Computed values

r²SCAN gives ZnSc2Hf [P4/mmm] (on the lattice of MgSc2Hf) a ρλ perpendicular to the c-axis of 12.19 10⁻¹⁶ Ω m².
PBEsol predicts that AlGa<sub>2</sub>Hf [I4/mmm, No. 139] (keeping the TaGa<sub>2</sub>Al lattice) has a ρλ perpendicular to the c-axis of 14.73 10⁻¹⁶ Ω m² and a ρ × λ parallel to the c axis of 14.29 10⁻¹⁶ Ω m².
LDA gives Pt [P6<sub>3</sub>/mmc, No. 194] a ρλ perpendicular to the c-axis of 3.721 10⁻¹⁶ Ω m² and a ρ × λ parallel to the c axis of 8.446 10⁻¹⁶ Ω m².
PBEsol gives RhRuZr<sub>4</sub> [P4/mmm, No. 123] a ρλ perpendicular to the c-axis of 10.64 10⁻¹⁶ Ω m², a ρ × λ parallel to the c axis of 23.42 10⁻¹⁶ Ω m², a Voigt-Reuss-Hill Poisson ratio ν<sub>VRH</sub> of 0.310, a longitudinal sound speed in the polycrystalline material of 5.252 km/s, an aggregate shear-wave velocity V<sub>S</sub> of 2.755 km/s and a θ<sub>D</sub>^el of 346.6 K.